Simulation summary

PET-OMAD-S (machine-learned potential) run on MoSi2-type Ti2Pd (I4/mmm, #139) finished: elastic tensor component C44 = 85.58 GPa, Poisson's ratio (Hill) = 0.341, polycrystalline P-wave velocity = 5.302 km/s, polycrystalline shear wave velocity = 2.604 km/s, ΘD (elastic) = 348.9 K